Computed values

[LAK on r2SCAN geometries] InGaZnO4 quenched into the amorphous state at 270 K ps⁻¹, O atom (neighbours Zn at 1.90 Å (which has 5 O), Zn at 1.95 Å (4 O), Ga at 2.03 Å (6 O), In at 2.14 Å (6 O); 2.55 Å from the defect) at interstitial H (charge -1; as H on metal; nearest metals In at 1.8 Å, Zn at 2.0 Å, Zn at 2.5 Å, Ga at 3.2 Å and Zn at 3.2 Å) (remark: such values missed their lab check; a learned potential made the glass; usually not the lowest form at this charge; includes a lasting rearrangement of the glass): quadrupole coupling C_Q of ¹⁷O = -2.65 MHz, field-gradient asymmetry η = 0.38
[RPBE] a Si dangling bond (backed by two Si and one O) near the interface of HfO2 on Si(001), 0.6 Å into the Si from interface 2, the lower (001) face of Si against HfO2, total charge 0, reaction: Si-H + H′2 → Si-H′ + HH′ (remark: one path at one site in one model; the reactants have a lower arrangement; the same calculation in HSE06 missed its lab check): energy of the initial state relative to the neutral passivated site alone and H2 in the gas = 0.78 eV
[rev-vdW-DF2//r2SCAN+rVV10] acetylacetone (enol) adsorbed on AlN(0001), with NH2 on three in four of the top Al atoms and NH3 on the rest, molecular adsorption, coverage 1.00 nm⁻² (remark: not checked against measurements; the slab has an unscreened polarization field): adsorption energy (negative if bound) = -0.52 eV
[PBEsol on rescaled r2SCAN geometries] ruthenium metal in P6_3/mmc, hexagonal, freestanding (0001) thin film (t = 0.64 nm), 3-atomic-layer slab, ordered O adsorption on the top side at a coverage of 7.9 × 10¹⁴ atoms/cm², conduction along [1-100] at 300 K (remark: not checked against measurements): ballistic conductance per width (Fermi level shifted by -0.2 eV) = 11.3 G₀/nm, ballistic conductance per width (Fermi level shifted by -0.1 eV) = 11.3 G₀/nm, ballistic conductance per width (Fermi level shifted by +0.1 eV) = 11.4 G₀/nm, ballistic conductance per width (Fermi level shifted by +0.2 eV) = 10.3 G₀/nm
[transition-state theory on ωB97M-V//r2SCAN+rVV10] amorphous Si3N4 surface with 4.3 NH2 nm⁻² and 4.3 NH nm⁻², reaction N-H* + Ru(tmm)(CO)3 → N-Ru(CO)3(tmm·H)* (Ru(tmm)(CO)3 = tricarbonyl(trimethylenemethane)ruthenium) at a full inhibitor layer of butyltrihydroxysilane (bound by Si(nBu)(OH)3 + NH2* → SiC4H11O3* + NH3; 3.4 per nm²), less one molecule per cell,, 1.16 nm² surface unit cell, gas-phase pressure of 10 Pa (remark: not checked against measurements; its edge-sharing tetrahedra may be unusually reactive; one patch of a glass that a learned potential made; the reference layer relaxed to a lower form; the slab has a lower form; with estimated vibrations): log10 of the rate constant of the reaction from the adsorbed state in s⁻¹ (250 °C) = -7.0
[r2SCAN+rVV10] unpassivated Si(100) p(2×2) surface with buckled dimers, reaction Hf(NEtMe)4 → Hf(NEtMe)3* + NEtMe* (dissociative adsorption), slab model with a 1.18 nm² lateral cell: zero-point correction to the adsorption energy before reaction = 0.06 eV
[HSE06 (partly with r2SCAN force constants) + T-matrix and Boltzmann transport] monoclinic ZrO2 in P21/c, Sb on Zr's site, charge +1, no free-carrier scattering, 1e20 defects/cm³, axes a < b < c (remark: the same calculation in r2SCAN missed its lab check on dopants that give free carriers; the defect's scattering is probably a little low; the host's anharmonic force constants fit less well than usual): lattice thermal conductivity at 300 K (along a) = 8.84 W/(m K), lattice thermal conductivity at 300 K (along b) = 10.7 W/(m K), lattice thermal conductivity at 300 K (perpendicular to a and b) = 8.02 W/(m K)
[r2SCAN] amorphous indium zinc oxide with an atomic In:Zn ratio of 2:1, In atom (bonded to 5 O at 2.04 to 2.24 Å) (the lower in coupling of 2 such), no defects, quench #2 (remark: such values missed their lab check, which had only other elements; a learned potential made the glass): quadrupole coupling C_Q of ¹¹⁵In = 113 MHz, field-gradient asymmetry η = 0.42